Simulation summary

At the r2SCAN+SOC level, AuNb$_8$ (I4/mmm) (-2% biaxial strain in the (001) plane) shows a density of states within about 0.2 eV of the Fermi level of 0.841 states/eV per atom.
At the DD-r2SCANH level, ordered Al$_{0.8}$Ga$_{0.2}$P (I$\bar{4}$) (on the lattice of Al4GaAs5) shows a theoretical band gap of 2.63 eV.
According to r2SCAN, CrCo5 (Cmmm) (remark: doubtful: it includes the strain energy of another functional's geometry) has a formation energy of 0.20 eV per atom.
At the PBEsol level, Cr$_2$CuSe$_4$ (Fd$\bar{3}$m) (-2.25% uniaxial strain along [111], other dimensions held) shows a theoretical band gap of 0.00 eV. Experiment gives unstrained Cr2CuSe4 (spinel, Fd-3m) a band gap of 0 eV (metallic, no gap).
At the r2SCAN+D3(BJ) level, ordered Ga$_{0.5}$Al$_{0.5}$Se (P$\bar{6}$m2) shows a mean electron effective mass of 0.57 electron masses.
At the MACE-MPA-0 (machine-learned potential) level, Lu4Sn3GeO14 (R-3m) shows a volume of 12.2 Å³ per atom.
According to r2SCAN, NbFe4Co (F-43m) has a theoretical band gap of 0.00 eV.
At the r2SCAN+D3(BJ) level, PtS$_8$SnTi$_2$ (P2/m) (on the lattice of Ti2SnPtSe8) shows a mean distance to the nearest neighbour of 2.471 Å and a mean distance from the S site to its 3 nearest neighbours of 2.499 Å.